Simulation summary

crystal; symmetry; theory; average electron effective mass [m0]
monoclinic CaIrVO6; C2/c; r2SCAN; 5.90
monoclinic C11H4O3S2; P21; r²SCAN+rVV10; 2.50